formula & space group & system & method & remark & result \\
\hline
rhombohedral carborundum & No. 160 & free-standing 2D crystal, 1L & HSE06 & - & m$_e$* 0.37 m_e \\
monoclinic GaAl$_2$As$_3$ & No. 6 & neutral As vacancy (VAs) (site 1 of 6), 24-atom supercell & DD-RSH-CAM & doubtful & computed maximum bandgap in the neighbourhood of the Fermi energy 0.277 eV; total magnetization of the cell 0.000 Bohr magnetons; maximum spin magnetic moment on a single atom 0.000 Bohr magnetons \\
tetragonal Ti$_4$Fe(100) surface & No. 87 & thickness t = 14.1 Å & r2SCAN+rVV10 & - & electron work function 3.85 eV \\
rhombohedral ordered Rb$_{0.5}$K$_{0.5}$PbI$_3$ & No. 146 & substitutional Te on the I site (TeI) (site 1 of 2), 1 in every 18 substituted & HSE06 & - & computed maximum bandgap in the neighbourhood of the Fermi energy 1.491 eV; computed occupied-unoccupied gap 0.890 eV; total magnetization of the cell 1 Bohr magnetons; maximum spin magnetic moment on a single atom 0.681 Bohr magnetons \\
chalcopyrite cadmium germanium diarsenide & - & substitutional Sb on the Ge site (SbGe), 1 in every 10 substituted & HSE06 & - & energy of substitution 1.07 eV \\
Bi$_2$Se$_2$Te & - & free-standing 2D crystal & PBEsol & doubtful & VBM depth below vacuum 5.44 eV \\
orthorhombic Ca$_2$MgNi$_2$O$_6$ & No. 38 & - & r2SCAN & - & average Mg nearest-neighbor distance 2.110 Å \\
RhGeTe & Pbca & (001) surface, 11.5 Å film & HISS & - & computed VBM–CBM gap 0.91 eV \\